L10 NbIr, Bi substituting for Ir, 1 out of 16
functional: optB88-vdW
electronic DOS in a window of about ±0.4 eV centered on the Fermi energy: 0.747 states/eV per atom

YRu2GeP (I4mm)
functional: HSE12
electronic DOS in a window of about ±0.4 eV centered on the Fermi energy: 0.263 states/eV per atom